Computed values

Formula & Space group & Functional & Result \\
\hline
Mg$_2$PtO$_4$ & Imma & r2SCAN shifted to the HSE06 gap & a-axis refractive index at 589 nm 2.03; refractive index n along [010] at λ = 589 nm 2.19; refractive index n$_c$ at 589 nm 2.15 \\
LiSr$_2$AgO$_4$ & P4/mmm & r2SCAN shifted to the HSE06 gap & n$_o$(589 nm) 2.41; refractive index n$_c$ at 589 nm 1.88 \\
Cs2CeCl8 & C2/m & r2SCAN+rVV10 shifted to the HSE06 gap & n(589 nm) at 3° from c 1.74; refractive index n along [010] at λ = 589 nm 1.75; principal refractive index at 589 nm (axis close to the bc-plane normal) 1.92 \\
Ba2FeScO5 & P21/m & r2SCAN+U shifted to the HSE06 gap & a-axis refractive index at 589 nm 2.03; index of refraction at 589 nm along a principal axis tilted 5° from b 2.03; n(589 nm) nearly ⊥ ab 2.05 \\
Sn$_2$GeS$_4$ & Cm & r2SCAN+rVV10 shifted to the HSE06 gap & principal refractive index at 589 nm (18° from a) 2.86; refractive index n along [010] at λ = 589 nm 3.33; n(589 nm) at 47° from c 4.52 \\
TaVO$_4$ & P2$_1$/c & r2SCAN+U shifted to the HSE06 gap & principal refractive index at 589 nm (7° from a) 2.28; refractive index n along [010] at λ = 589 nm 2.28; n(589 nm) nearly ⊥ ab 2.38 \\
C$_8$H$_5$NO$_3$ & P2$_1$/c & r2SCAN+rVV10 shifted to the HSE06 gap & principal refractive index at 589 nm (40° from a) 1.51; n(589 nm) at 33° from c 2.11; refractive index n along [010] at λ = 589 nm 2.16 \\
CaAgScS3 & P21/m & r2SCAN shifted to the HSE06 gap & refractive index n$_c$ at 589 nm 2.77; refractive index n along [010] at λ = 589 nm 2.78; refractive index along a* (λ = 589 nm) 2.84 \\
NaLi$_2$NpBr$_6$ & R3 & r2SCAN+rVV10 shifted to the HSE06 gap & n$_o$(589 nm) 1.80; refractive index n$_c$ at 589 nm 1.81 \\
C$_{15}$H$_{12}$ClNO$_2$ & C2 & r2SCAN+rVV10 shifted to the HSE06 gap & refractive index n along [010] at λ = 589 nm 1.71; principal refractive index at 589 nm (42° from a) 1.83; n(589 nm) at 25° from c 1.89 \\
Pt2VS6 & P-1 & r2SCAN+rVV10 shifted to the HSE06 gap & principal refractive index at 589 nm (axis close to the bc-plane normal) 3.31; index of refraction at 589 nm along a principal axis tilted 33° from b 4.14; n(589 nm) at 23° from c 4.42 \\
C13H13AgN4O4S & P-1, #2 & r2SCAN+rVV10 shifted to the HSE06 gap & principal refractive index at 589 nm (30° from a) 1.58; n(589 nm) at 33° from c 2.00; index of refraction at 589 nm along a principal axis tilted 60° from b 2.10 \\
Sr$_3$LaV$_3$O$_{12}$ & Cm & r2SCAN shifted to the HSE06 gap & refractive index n along [010] at λ = 589 nm 2.01; principal refractive index at 589 nm (40° from a) 2.01; n(589 nm) at 44° from c 2.05 \\
PuI$_2$Cl & Immm & r2SCAN+rVV10 shifted to the HSE06 gap & a-axis refractive index at 589 nm 2.12; refractive index n along [010] at λ = 589 nm 1.89; refractive index n$_c$ at 589 nm 1.97 \\
RbScGeS3 & P21/m & r2SCAN+rVV10 shifted to the HSE06 gap & n(589 nm) at 20° from c 2.48; principal refractive index at 589 nm (42° from a) 2.91; refractive index n along [010] at λ = 589 nm 3.45 \\
C$_{12}$H$_{23}$NO$_6$ & P1 & r2SCAN+rVV10 shifted to the HSE06 gap & n(589 nm) at 41° from c 1.52; n(589 nm) at 54° from c 1.57; index of refraction at 589 nm along a principal axis tilted 45° from b 1.60 \\